Computed values

Crystal	Space group	Case	Method	Remark	Result
PdPt₅Se₁₂	C2/m	Ptᵢ[0] center, 36-atom cell	rMGGAC	-	density of states within about 0.4 eV of the Fermi level 0.290 states/eV per atom
Ti10Ge3Si3	Amm2	neutral Ti vacancy (next to 2 Ge, 3 Si and 10 Ti), 32-atom cell	MS-B86bl	-	density of states within about 0.4 eV of the Fermi level 0.673 states/eV per atom
InPd₄La₂Si₃	P4̄m2	-	HSE06 hybrid DFT	-	density of states within about 0.4 eV of the Fermi level 0.446 states/eV per atom
AgAu₂Te₄	C2/c	Nᵢ[0] center, 28-atom cell	r2SCAN meta-GGA	-	density of states within about 0.4 eV of the Fermi level 0.367 states/eV per atom
NbRuCoAg	Pmmm	Pt substituting for Ru, 25% Pt	vdW-DF-cx	-	density of states within about 0.4 eV of the Fermi level 0.742 states/eV per atom; net spin moment of the cell 0.936 μB; largest spin moment on one atom 0.272 μB
GaAl₇Zn₂Pd₆Sr₄	I4̄2m	-	r²SCAN+SOC	-	density of states within about 0.4 eV of the Fermi level 0.510 states/eV per atom
Ag3Sn	P63/mmc	neutral N interstitial, 24-atom cell	MGGAC	-	density of states within about 0.4 eV of the Fermi level 0.278 states/eV per atom
Y₂MgS₃	P3̄m1	Yᵢ[0] center, 24-atom cell	DFT (PBEsol)	-	density of states within about 0.4 eV of the Fermi level 0.383 states/eV per atom
GaZn₃Nb₂	R3̄m	-	optB88-vdW	-	density of states within about 0.4 eV of the Fermi level 0.447 states/eV per atom
GeSiC3	Cm	-	DFT (PBEsol)	-	density of states within about 0.4 eV of the Fermi level 0.142 states/eV per atom
Cu₃PdPt₂	P4/mmm	Pd(Cu)[0] center (next to 4 Cu and 8 Pt), 54-atom cell	HSE06 hybrid DFT	-	density of states within about 0.4 eV of the Fermi level 0.491 states/eV per atom
PtScRa₂O₆	Fm3̄m	Ni(Pt) center, 1 in 4	HSE06 hybrid DFT	doubtful: the cells may be in different spin or electronic states, so their differences needn't come from the stated change	density of states within about 0.4 eV of the Fermi level 0.177 states/eV per atom